According to rev-vdW-DF2, GaB5N4P2 [Cm] (remark: doubtful) has a hole effective mass mh* harmonically averaged over directions of 0.455 m_0.

At the PBE+D3(BJ) level, Mo4S7Se [P3m1] (-1.5% biaxial strain in the (0001) plane) shows a hole effective mass mh* harmonically averaged over directions of 1.128 m_0, an E_strained − E_unstrained of 7.340 meV per atom and a mean biaxial stress (tension positive) of -4.338 GPa.

According to r2SCAN+D3(BJ), MgSn3O4 (magnesium tin oxide) [P4mm] has a hole effective mass mh* harmonically averaged over directions of 0.973 m_0.

According to RPBE, cubic BaZrO3 [Pm-3m] (+3% biaxial strain in the (001) plane) (remark: doubtful) has a hole effective mass mh* harmonically averaged over directions of 1.377 m_0.

At the DFT (PBE) level, BaSnZr2O6 [P4/mmm] (remark: doubtful) shows a hole effective mass mh* harmonically averaged over directions of 1.455 m_0.

According to GLLB-SC, MgGeO2 [P4mm] (at 1.5 GPa) has a hole effective mass mh* harmonically averaged over directions of 1.407 m_0.

At the DFT (PBEsol) level, Cd3SeTe2 [Imm2] (-0.75% biaxial strain in the (010) plane) shows a hole effective mass mh* harmonically averaged over directions of 0.133 m_0, an E_strained − E_unstrained of 0.883 meV per atom and a mean biaxial stress (tension positive) of -0.524 GPa.

At the DFT (PBEsol) level, YSc4GaN6 (yttrium scandium gallium nitride) [Cm] shows a hole effective mass mh* harmonically averaged over directions of 0.570 m_0.

At the DFT (PBEsol) level, Sr3HfTi2O9 (strontium hafnium titanium oxide) [Cmmm] (-2% biaxial strain in the (001) plane) (remark: doubtful) shows a hole effective mass mh* harmonically averaged over directions of 1.164 m_0.

At the GFN1-xTB (tight binding) level, WMoSSe3 [Cm] shows a hole effective mass mh* harmonically averaged over directions of 1.407 m_0.

According to DFT (PBEsol), Mg2CdZn3O6 (magnesium cadmium zinc oxide) [Cm] (remark: doubtful) has a hole effective mass mh* harmonically averaged over directions of 0.650 m_0.

According to r2SCAN meta-GGA, Ca2NiWO6 (calcium nickel tungsten oxide) [I4/m] (remark: doubtful) has a hole effective mass mh* harmonically averaged over directions of 0.718 m_0.